DFT results

Crystal; Symmetry; Theory; E_above_hull [meV atom⁻¹]; Atomization energy per atom [eV per atom]; Density [g/cm3]; Formation energy E_f calculated with spin–orbit coupling (SOC) [eV per atom]
HfZrSe6; Pm; r2SCAN+rVV10; 0.0; 4.82; 6.47; -1.205